DFT results

According to r2SCAN+SOC, substitutional Mg on the Ta site (Mg_Ta) (6-fold site) in AlTa₄C₃ MAX phase (with 4.17% magnesium) has a density of states within about 0.4 eV of the Fermi level of 0.241 states/eV per atom.
At the HSE06 level, orthorhombic BiAg₁₄Au in Amm2 shows a density of states within about 0.4 eV of the Fermi level of 0.260 states/eV per atom.
At the LDA level, hexagonal RhSrAs in P6₃/mmc shows a density of states within about 0.4 eV of the Fermi level of 0.774 states/eV per atom.
At the optB86b-vdW level, monoclinic NiZr₂Ge₂ in C2/m shows a density of states within about 0.4 eV of the Fermi level of 0.533 states/eV per atom.
At the LDA level, Ir substituting for Cr in C15 NbCr2 in Fd-3m (1 in 16) shows a density of states within about 0.4 eV of the Fermi level of 1.236 states/eV per atom.
According to r2SCAN, substitutional Cd on the Mg site (Cd_Mg) in tetragonal Al₃Pt₄MgCa₂ in P4̄m2 (substituted fraction x = 1/4) has a density of states within about 0.4 eV of the Fermi level of 0.413 states/eV per atom.
According to HISS, neutral Ti on the Nb site (Ti_Nb) (next to 4 Nb and 10 Ti) in monoclinic Mo₂Nb₅Ti₅ in C2/m (cell size N_atoms = 36) has a density of states within about 0.4 eV of the Fermi level of 0.938 states/eV per atom.
At the LDA level, monoclinic AlNiLa in P2₁/c shows a density of states within about 0.4 eV of the Fermi level of 0.612 states/eV per atom.
According to HISS, neutral Hf on the Zn site (Hf_Zn) in tetragonal Zn₂Pt₉Hf in P4/mmm (cell size N_atoms = 24) has a density of states within about 0.4 eV of the Fermi level of 0.448 states/eV per atom.
At the MS-PBEl level, Ba3SrMg8 in R3m shows a density of states within about 0.4 eV of the Fermi level of 0.848 states/eV per atom.
According to PBEsol, substitutional Er on the Pt site (Er_Pt) in L12 Cu₃Pt (substituted fraction x = 1/8) (remark: doubtful) has a density of states within about 0.4 eV of the Fermi level of 0.562 states/eV per atom and a spin polarisation near the Fermi level of -31.38 %.
According to BLYP, substitutional Cd on the Ag site (Cd_Ag) in cubic AgPt₄La in F4̄3m (substituted fraction x = 1/4) has a density of states within about 0.4 eV of the Fermi level of 0.593 states/eV per atom.
At the BEEF-vdW level, monoclinic MoZrS₂Te₂ in Cm shows a density of states within about 0.4 eV of the Fermi level of 0.639 states/eV per atom.
According to r2SCAN, a neutral Sc vacancy in Sc4Ru3Co in I4/mmm (32-atom cell) has a density of states within about 0.4 eV of the Fermi level of 0.874 states/eV per atom.
According to r2SCAN, InB4Sb5 in Cm has a density of states within about 0.4 eV of the Fermi level of 0.088 states/eV per atom.
According to TPSS, neutral Ru on the Ir site (Ru_Ir) (14-fold site) in tetragonal Al₄NiIr₂Ru in P4mm (cell size N_atoms = 32) has a density of states within about 0.4 eV of the Fermi level of 0.260 states/eV per atom.
At the HISS level, substitutional Ni on the Fe site (Ni_Fe) in monoclinic AlCo₂FeC in P2/m (substituted fraction x = 1/6) (remark: doubtful: the cell isn't fully relaxed) shows a density of states within about 0.4 eV of the Fermi level of 0.134 states/eV per atom, a spin polarisation near the Fermi level of 46.26 %, a net spin moment of the cell of 30.07 μB and a largest spin moment on one atom of 2.522 μB.
At the optB88-vdW level, the neutral Sc self-interstitial (Scᵢ) in tetragonal Pd₅ScS in P4/mmm (cell size N_atoms = 28) shows a density of states within about 0.4 eV of the Fermi level of 0.399 states/eV per atom.
According to r2SCAN+SOC, substitutional In on the Au site (In_Au) in orthorhombic AlCuAu in Ama2 (substituted fraction x = 1/12) has a density of states within about 0.4 eV of the Fermi level of 0.226 states/eV per atom.
At the r2SCAN level, substitutional Sn on the Al site (Sn_Al) in tetragonal AlAu₂Pd₂ in I4/mmm (substituted fraction x = 1/5) shows a density of states within about 0.4 eV of the Fermi level of 0.304 states/eV per atom.
At the rev-vdW-DF2 level, substitutional Zn on the Pt site (Zn_Pt) in monoclinic Ni₂PdPtGe₄ in Pm (substituted fraction x = 1/4) shows a density of states within about 0.4 eV of the Fermi level of 0.346 states/eV per atom.
According to r2SCAN, monoclinic GaY₆As₂Se₃ in C2/m has a density of states within about 0.4 eV of the Fermi level of 0.278 states/eV per atom.
At the HSE06 level, substitutional Nb on the Ti site (Nb_Ti) in tetragonal AgNi₂Ti₂ in P4/mbm (substituted fraction x = 1/12) shows a density of states within about 0.4 eV of the Fermi level of 0.535 states/eV per atom.
According to AM05, a neutral H interstitial in K2NbRuO6 in Fm-3m (40-atom cell) has a density of states within about 0.4 eV of the Fermi level of 0.470 states/eV per atom.
According to r2SCAN, Ni substituting for Pt in L12 MnPt3 in Pm-3m (1 in 24) has a density of states within about 0.4 eV of the Fermi level of 0.652 states/eV per atom, a spin polarisation near the Fermi level of 11.56 %, a net spin moment of the cell of 36.65 μB and a largest spin moment on one atom of 3.976 μB.
At the r2SCAN+SOC level, tetragonal TiZr₄HfN₆ in P4mm shows a density of states within about 0.4 eV of the Fermi level of 0.353 states/eV per atom.
According to HISS, substitutional Au on the Cu site (Au_Cu) in cubic Al₂CuNi in Fm3̄m (substituted fraction x = 1/8) has a density of states within about 0.4 eV of the Fermi level of 0.169 states/eV per atom.
According to r2SCAN, a neutral Sc-site vacancy (V_Sc) (next to 3 Ag, 5 Ir and 6 Sc) in rhombohedral AgIr₃Sc₄ in R3̄m (cell size N_atoms = 32) has a density of states within about 0.4 eV of the Fermi level of 0.462 states/eV per atom.
At the SCAN level, orthorhombic CdLaMg in Cmcm shows a density of states within about 0.4 eV of the Fermi level of 0.650 states/eV per atom.
At the TM level, tetragonal CrNb₂TaN₂ in P4/nmm shows a density of states within about 0.4 eV of the Fermi level of 0.521 states/eV per atom.
According to HSE06, a neutral Y vacancy in YSc2ZrSb2 in I4mm (30-atom cell) has a density of states within about 0.4 eV of the Fermi level of 0.753 states/eV per atom.
At the BEEF-vdW level, Mg9Si5 in P63/m shows a density of states within about 0.4 eV of the Fermi level of 0.111 states/eV per atom.